Simulation summary

r2SCAN+rVV10 gives C11H16ClN5O2 [Cc] a calculated smallest direct band-gap energy Eg,dir of 3.81 eV.